Computed values

crystal & symmetry & system & functional & remark & result \\
\hline
near-interface Si dangling bond backed by three Si, HfSiO$_4$ on Si(001) & - & 0.6 Å into the Si from interface 1, the upper (001) face of Si against HfSiO4, total charge 0, reaction: Si• + HF → Si-F + H & HISS & one path at one site in one model; not checked against measurements & reaction energy from separated reactants to separated products 0.36 eV \\
a-In–Ga–Zn–O with cation ratio In:Ga:Zn = 2:3:1 & - & In atom (neighbours O at 2.08, 2.10 and 2.11 Å; H at 1.77 and 2.19 Å; nearest metal Ga at 3.19 Å; 1.77 Å from the defect) at an O vacancy holding two H (charge 0; as two H on metals; the missing O was bonded to 1 In and 2 Ga; nearest metals In at 1.9 Å, Ga at 2.0 Å, Ga at 2.5 Å, Ga at 3.2 Å and Ga at 3.6 Å) & r²SCAN ΔSCF & not checked against measurements; a learned potential made the glass; includes a lasting rearrangement of the glass & core-level In 3d binding-energy shift (relative to its element's mean in the defect-free film) 0.07 eV \\
*CH$_3$CH$_2$OH → *CH$_2$CH$_2$OH + *H on Ru(0001) predosed with oxygen to 9.8 atoms nm⁻² & - & 1.02 nm² cell & optB88-vdW//rev-vdW-DF2 & not checked against measurements & reaction energy (each species adsorbed separately) 0.76 eV \\
non-crystalline In-Zn oxide of metal composition In:Zn = 5:1 & - & O atom (bonded to 1 In and 2 Zn at 1.92 to 2.08 Å), defect-free, quenched sample 7 & r2SCAN & such values missed their lab check; a learned potential made the glass; the sign means little, as η is near 1 & quadrupole coupling C_Q of ¹⁷O 4.22 MHz; field-gradient asymmetry η 0.94 \\
oxygen vacancy with 2 added hydrogen atoms near the interface of SiO$_2$ deposited on 4H-SiC(11-20) & - & 0.6 Å into the amorphous SiO2 from interface 1 & r2SCAN & one site in one model; a nearby site is lower; a lower state of another sort isn't counted; not checked against measurements & binding energy (positive if bound) relative to 2 free H atoms (charge +2 before and after) 6.41 eV \\
the aqueous cleavage of the Si-N bond of Si(CH3)2(NH2)-NHSiH3 (a cluster model of SiCN) by water & - & 3 further explicit waters, in pure water, associative path & ωB97M-V/SMD//B3LYP-D4 & this method missed its lab check; no saddle was found, so a constrained structure stands in for it & Gibbs energy of the first transition state relative to the separated reactants (Si-O forms, 25 °C) 83.5 kJ/mol \\
vitreous TiSi$_2$O$_6$ & - & one NO molecule, at one cell's bottleneck, in a ring of 3 Ti, 3 Si and 6 O atoms, centred 2.16 Å from the nearest atom of the undisturbed glass, closest contact N to O 2.32 Å & r²SCAN on r²SCAN+rVV10 geometries & not checked against measurements; a learned potential made the glass; the search can miss sites where the gas takes an electron or reacts & barrier to permeation (highest point of the easiest path through the glass, relative to the free gas) 0.95 eV; barrier to diffusion (highest point of the easiest path through the glass, relative to the lowest site) 1.11 eV \\
solid Bi2(Et)4Te & - & molecular crystal, space group P43212, 4 formula units per primitive cell & r²SCAN+rVV10//rev-vdW-DF2 & the same calculation in rev-vdW-DF2 missed its lab check on differences between like compounds & static sublimation energy (no vibrations) 139.5 kJ/mol; sublimation enthalpy at 298 K 136.0 kJ/mol \\
clean InN(000-1)-2×2 with In adatoms & - & reaction H2O(g) → OH* + H* (dissociative adsorption; OH goes to the In adatom and H to the N rest atom) at an adatom and the nearest rest atom (bare In and bare N), 1.30 nm² cell & r²SCAN+rVV10 & - & zero-point correction to the reaction energy (from the separated reactants to the product) 0.08 eV \\
HfO$_2$ (polar orthorhombic Pca2₁) doped with La on 6.25% of the cation sublattice and charge-balanced by vacancies on 1.56% of O sites & - & (001) film at -3% biaxial strain, one quasi-random Hf30La2O63 cell, uniform polarization reversal with oxygen crossing the cation planes, through Pbcm & PBEsol & the same calculation in r2SCAN+rVV10 missed its lab check; real films switch at far lower fields & intrinsic coercive field from the path's steepest slope (forward) 20.4 MV/cm; intrinsic coercive field from the path's steepest slope (backward) 19.1 MV/cm \\
hydroxylated monoclinic ZrO2(-111), with 4.5 bridging OH per nm² & - & reaction O-Zr(NMe2)3* + O → O-Zr(NMe2)2(NMeCH2)* + OH (hydrogen abstraction by a radical; following O-H* + Zr(NMe2)4 → O-Zr(NMe2)3* + HNMe2; the grafted Zr is bonded to two O of the surface), 1.33 nm² cell & r²SCAN+rVV10 & not checked against measurements & reaction energy (from the separated reactants to the separated products) -0.84 eV \\
4H-SiC & P63mc & Cl on C's site, 4H polytype, hexagonal (h) C site, charge -1, no free-carrier scattering, 1e20 defects/cm³, 300 K, relaxation-time approximation & PBEsol (partly with r²SCAN force constants) + T-matrix and Boltzmann transport & the same calculation in r2SCAN missed its lab check on dopants that give free carriers; the defect's scattering is probably a little low; from a small supercell, whose images affect the defect strongly & phonon frequency (below which 50% of the heat is carried) 2.6 THz; phonon mean free path (below which 50% of the heat is carried) 1800 nm \\